Simulation summary

Q: What does WC give for a (100)-oriented surface of Ag2S3 (space group Fdd2) (12.0 Å slab)?
A: The CBM depth below vacuum is 4.4 eV.

Q: What does DFT-PBEsol give for neutral nitrogen in an interstitial position in Hf3B2Bi (space group P63/mmc) (36-atom supercell, elemental reference states)?
A: The defect formation enthalpy ΔH_f is -1.0 eV.

Task: estimate the DFT-r2SCAN result for ferroelectric alpha-potassium tetrabromozincate (space group P21).
Answer: a 7.285 Å, unit cell dimension b 7.539 Å and lattice parameter c 9.015 Å

Q: What does HSEsol give for a 2D sheet of ordered Mg0.5Zn0.5Sn3O4 (remark: doubtful)?
A: The CBM depth below vacuum is 2.2 eV.

Task: estimate the rev-vdW-DF2 result for a germanium-on-aluminum substitution in Ta2WAl (space group P4/mmm) (1 out of 8).
Answer: mean density of states in a window of roughly ±0.4 eV centred on E_F 0.611 states/eV per atom

Task: estimate the DFT-HSE06 result for a (001)-oriented surface of TiNb2Ru6Al3 (space group Immm) (19.4 Å slab).
Answer: theoretical E_gap 0.0 eV

Task: estimate the DFT-r2SCAN result for a (110)-oriented surface of Co3CuAl4 (space group P4/mmm) (10.0 Å slab).
Answer: surface energy 2.1 J/m^2

Q: What does MACE-MPA-0 (machine-learned potential) give for a neutral cadmium vacancy (site 1 of 2) in Mg3Cd2HgTe6 (space group Cm) (36-atom supercell, elemental reference states)?
A: The defect formation enthalpy ΔH_f is 1.5 eV.

Task: estimate the DFT-r2SCAN result for MnRh2In (space group Fm-3m) (remark: not the ground state).
Answer: a 6.250 Å

Q: What does DFT-HSE06 give for an antimony-on-platinum substitution in L12 Pt3In (space group Pm-3m) (1 out of 24)?
A: The substitutional energy is -0.6 eV.

Q: What does DSH give for Al2SiSe (space group I-42d)?
A: The theoretical maximum bandgap in the neighbourhood of the Fermi energy is 1.950 eV and the theoretical energy gap between occupied and unoccupied states is 1.950 eV.

Task: estimate the DFT-r2SCAN result for a (111)-oriented surface of K2VBr6 (space group Fm-3m) (17.6 Å slab).
Answer: largest atomic spin magnetic moment 1.179 μ_B

Q: What does DFT-r2SCAN give for a (110)-oriented surface of MoPt3 (space group Pmmm) (9.0 Å slab)?
A: The mean nearest-neighbour (NN) spacing is 2.659 Å, the film thickness (nucleus to nucleus) is 6.858 Å and the closest atom–atom distance is 2.546 Å.

Q: What does DFT-HSE06 give for a tantalum-on-magnesium substitution in antifluorite magnesium germanide (1 out of 32) (remark: doubtful: the run may have ended in a false, metastable or unconverged electronic or spin state)?
A: The theoretical maximum bandgap in the neighbourhood of the Fermi energy is 0.570 eV.
Measurements on undoped Mg2Ge (Fm-3m) find a band gap of 0.55 eV (polycrystal, thermal gap, extrapolated to 0 K).

Q: What does WC give for Mg4Ag4BiSb3 (space group I4mm) (remark: doubtful: it includes the strain energy of another functional's geometry)?
A: The MgAgBi–MgAgSb mixing energy (P4/nmm endmembers as reference) is 4.148 meV atom⁻¹.

Q: What does DFT-PBEsol give for a germanium-on-aluminum substitution in YAu2Al3 (space group P6/mmm) (1 out of 18)?
A: The mean density of states in a window of roughly ±0.4 eV centred on E_F is 0.309 states/eV per atom.

Task: estimate the rMS-RPBEl result for a (001)-oriented surface of MgRh4Se8 (space group F-43m) (15.6 Å slab).
Answer: mean density of states in a window of roughly ±0.2 eV centred on E_F 0.574 states/eV per atom

Task: estimate the DFT-r2SCAN result for a neutral barium-on-strontium antisite defect in Ba3Sr2Sb3 (space group P63/mcm) (32 atoms per supercell).
Answer: mean radial shift ⟨Δr⟩ of the defect's first neighbours (negative if inward) 0.033 Å and maximum host-atom displacement Δr_max 0.061 Å

Task: estimate the MS-PBEl result for a zirconium-on-aluminum substitution (site 1 of 2) in D022 vanadium trialuminide (1 out of 27) (remark: doubtful: it includes the strain energy of another functional's geometry).
Answer: substitutional energy 0.5 eV

Task: estimate the AM05 result for a neutral antimony interstitial in ordered In0.625Al0.375Sb (space group Cm) (48 atoms per supercell).
Answer: theoretical energy gap between occupied and unoccupied states 0.000 eV

Q: What does DFT-PBEsol give for FeCuPt3Pd4 (space group Fmm2)?
A: The net magnetic moment μ is 0.5 μB/atom.

Task: estimate the DFT-HSE06 result for a neutral Cu-on-Si antisite in Cu2PdSiTe4 (space group I-42m) (32-atom cell, from the pure elements) (remark: doubtful: it includes the strain energy of another functional's geometry).
Answer: defect formation enthalpy ΔH_f 0.8 eV

Task: estimate the DFT-PBEsol result for a (100)-oriented surface of barium germanate (space group P212121) (9.1 Å slab).
Answer: surface energy 0.6 J/m^2

Q: What does OFR2 give for Zn2GeO4 (space group R-3)?
A: The theoretical maximum bandgap in the neighbourhood of the Fermi energy is 2.120 eV and the theoretical energy gap between occupied and unoccupied states is 2.120 eV.
Experimentally, it has a band gap of 4.68 eV.

Q: What does DFT (LDA) give for a (100)-oriented surface of Al3PAs2 (space group C2) (11.9 Å slab)?
A: The CBM depth below vacuum is 4.6 eV.

Task: estimate the PBEsol+D3(BJ) result for a (100)-oriented surface of ordered GaP0.4Sb0.6 (space group Imm2) (4.1 Å slab).
Answer: CBM depth below vacuum 3.6 eV

Task: estimate the SCAN+rVV10 result for a germanium-on-gallium substitution in zinc gallium selenide (space group P-42m) (1 out of 8).
Answer: net spin magnetic moment per cell 0.925 μ_B and largest atomic spin magnetic moment 0.122 μ_B

Task: estimate the DFT-r2SCAN result for Nb substituting for Pd (next to 9 Pd and 5 Ti) in Ti3Pd5 (space group P4/mmm) (1 in 20).
Answer: substitutional energy 2.1 eV

Q: What does HSEsol give for Ba2Sr3Pd (space group Immm)?
A: The mean density of states in a window of roughly ±0.2 eV centred on E_F is 0.780 states/eV per atom.

Q: What does optB88-vdW give for a vanadium-on-indium substitution in Ni3In (space group P63/mmc) (doped with 25% vanadium)?
A: The net spin magnetic moment per cell is 0.001 μ_B and the largest atomic spin magnetic moment is 0.001 μ_B.

Q: What does DFT (LDA) give for HfVS2Se2 (space group Pm)?
A: The mean density of states in a window of roughly ±0.2 eV centred on E_F is 0.539 states/eV per atom, the spin polarization near the Fermi level is 78.60 % and the largest atomic spin magnetic moment is 1.019 μ_B.

Task: estimate the DFT-PBEsol result for a neutral nickel vacancy (site 2 of 5) in Fe4CoNi11 (space group C2/m) (48-atom supercell, elemental reference states).
Answer: defect formation enthalpy ΔH_f 1.9 eV